Computed values

Al2PAs (space group P3m1) (+3.6% biaxial strain in the (0001) plane, other dimensions held) was studied in DFT (PBEsol), where its E$_{strained}$ − E$_{unstrained}$ equals 31.43 meV per atom and its half-trace of the in-plane stress tensor (compression negative) equals 6.013 GPa.
Within PET-OMat-S (machine-learned potential), moissanite-6H (SiC) (+3% uniaxial deformation along [0001]) is found to have an E$_{strained}$ − E$_{unstrained}$ of 14.54 meV per atom and a uniaxial stress σ (positive in tension) of 14.48 GPa.